We ran r2SCAN+rVV10 on the cesium indium chloride Cs3In5Cl12 (No. 229) and found that its heat of formation is -1.57 eV/atom.
We ran r²SCAN on the hafnium tantalum aluminum germanide HfTa4AlGe2 (No. 140) and found that its heat of formation is -0.40 eV/atom.
When Sc3Co4Ag (Im-3m) is calculated with r²SCAN, the heat of formation is -0.05 eV/atom.
We ran r²SCAN on TiTa5B12 (R-3m) and found that its heat of formation is -0.77 eV/atom.
When WFe2B2 (Cmmm) is calculated with r²SCAN, the heat of formation is -0.15 eV/atom.
When the lithium copper oxide LiCuO2 (No. 176) is calculated with r2SCAN+U, the heat of formation is -1.18 eV/atom.
When NaNbSiO5 (No. 62) is calculated with r²SCAN, the heat of formation is -2.84 eV/atom.
When the chromium technetium carbide CrTc2C2 (No. 194) is calculated with r²SCAN, the heat of formation is 0.00 eV/atom.
We ran r²SCAN on tetragonal Nb4N3 and found that its heat of formation is -1.14 eV/atom.
When UNpTi (P-6m2) is calculated with r²SCAN, the heat of formation is -0.01 eV/atom.
We ran r²SCAN on the lithium zirconium arsenide LiZrAs (No. 194) and found that its heat of formation is -0.82 eV/atom.
When GdTiMoO6 (Pna21) is calculated with r2SCAN+U, the heat of formation is -2.99 eV/atom.
We ran r²SCAN on the titanium molybdenum nitride Ti7MoN8 (No. 160) (NSP calculation) and found that its heat of formation is -1.75 eV/atom.
We ran r2SCAN+rVV10 on the yttrium thorium bismuth telluride YThBi3Te (No. 129) (NSP calculation) and found that its heat of formation is -0.94 eV/atom.
We ran r²SCAN on the Ta-Re compound TaRe (No. 221) and found that its heat of formation is -0.51 eV/atom.
We ran r²SCAN on the nickel oxide Ni14O15 (No. 12) and found that its heat of formation is -1.12 eV/atom.
When the iron aluminum silicide Fe4AlSi3 (No. 166) is calculated with r²SCAN, the heat of formation is -0.30 eV/atom.
When the lanthanum neodymium oxide La4NdO3 (No. 194) is calculated with r²SCAN, the heat of formation is -2.23 eV/atom.
We ran r2SCAN+U on the iron chromium fluoride FeCrF6 (No. 148) and found that its heat of formation is -2.84 eV/atom.
When the hafnium titanium tin boride Hf2TiSnB4 (No. 187) is calculated with r²SCAN, the heat of formation is -0.89 eV/atom.
We ran r2SCAN+rVV10 on ZnIn3AsSe4 (No. 1) and found that its heat of formation is -0.65 eV/atom.
We ran r2SCAN+rVV10 on the tungsten gallium germanide W2Ga4Ge (No. 127) and found that its heat of formation is 0.14 eV/atom.
When K2HoF5 (Pnma) is calculated with r2SCAN0, the heat of formation is -3.87 eV/atom.
When the V-Ru-Rh-Ir compound VRu2Rh8Ir (No. 139) is calculated with r²SCAN, the heat of formation is -0.16 eV/atom.